Calculated properties

3C-silicon carbide, Ge–vacancy pair moving on the Si sublattice, charge state 0, unpaired electrons: 2
functional: r²SCAN
three-dimensional migration energy: 4.72 eV
maximum saddle-point energy of jumps in which the solute moves: 4.38 eV